[GGA-PBEsol] RbSrMg4 in F-43m, on the lattice of BaSrMg4: theoretical bandgap = 0.00 eV
[rVV10] Zr4Se3S5 in Cm: theoretical bandgap = 0.54 eV
[LDA] ordered In0.6Al0.4P0.4As0.6 in R3m, +1% biaxial strain parallel to (0001): volume per atom = 24.7 Å^3/atom
[r²SCAN] Ca2La4Sn2ON in I4/mmm: theoretical bandgap = 0.00 eV
[r²SCAN] Na2YBiTe4 in P2/m, +2% biaxial strain parallel to (100): unit-cell edge length a = 7.671 Å, lattice constant b = 4.544 Å, unit-cell parameter c = 8.109 Å, mass per unit volume = 5.332 g/cm3, average nearest-neighbor distance = 3.163 Å, min. Na–1NN distance = 3.270 Å
[vdW-DF-C09] α-AgGaO2 in R-3m, -1% biaxial strain parallel to (0001): E_strain = 2.362 meV atom⁻¹, mean in-plane stress σ∥ (positive = tensile) = -3.116 GPa
[r²SCAN] Sc6Sb2PS3 in C2/m, on the lattice of Sc6As2PS3: average nearest-neighbor distance = 2.601 Å, ⟨dNN⟩ (Sb site, 6-fold coordination) = 2.781 Å
[GW (G0W0@r²SCAN)] Li3BrI2 in I4/mmm: theoretical bandgap = 6.43 eV
[PET-MAD-S 1.6 (machine-learned potential)] MgAsPN4 in Cc: minimum optical phonon frequency ω_min at the Γ point (imaginary modes negative) = 151.4 1/cm
[EAM (force field)] AgAl5 in P-1 (remark: without LO-TO splitting): top zone-centre optical mode = 293 1/cm
[r²SCAN] Ga2AlAsSb2 in P3m1, +2.25% [0001] uniaxial strain: unit-cell edge length a = 4.226 Å, unit-cell parameter c = 10.64 Å, mass per unit volume = 4.892 g/cm3, average nearest-neighbor distance = 2.571 Å, min. Ga–1NN distance = 2.484 Å, maximum first-shell bond length around gallium = 2.697 Å
[HSE] palmierite-type Ba3Nb2O8, -0.8% biaxial strain parallel to (0001): theoretical bandgap = 6.16 eV